Simulation summary

Compound & System & Method & Remark & min. Mo-N bond distance [Å] & d$_{max}$(Mo–N) [Å] & Height relative to the topmost heavy atom of the surface before adsorption [Å] \\
\hline
amorphous SiO2 with 4.1 OH per nm² & Mo atom (in a molecule with no bond to the surface; bonded to 4 N) of intact adsorbed Mo(NMe2)4, coverage 0.69 per nm² & r²SCAN+rVV10 & one small patch, and a learned potential made the glass; the surface is metastable, as it has a lower form; at best metastable, as a reacted form is lower & 1.91 & 1.99 & 1.9 \\